Computed values

* Na4BrI3 (Pm-3m), Na_Br⁰ center, 32-atom cell: DD-RSH-CAM calculated largest Eg near the Fermi energy 3.737 eV, calculated E_LUMO − E_HOMO 2.630 eV